First-principles data

* KTlSe2 [#122]: r2SCAN density ρ 4.89 g/cm3, decomposition energy ΔEd (compound minus competing phases) 42 meV per atom, energy of cohesion 2.76 eV/atom
* CaZn(SeCN)4 [#2]: r2SCAN (remark: without LO-TO splitting) highest Γ-point phonon frequency 2156 1/cm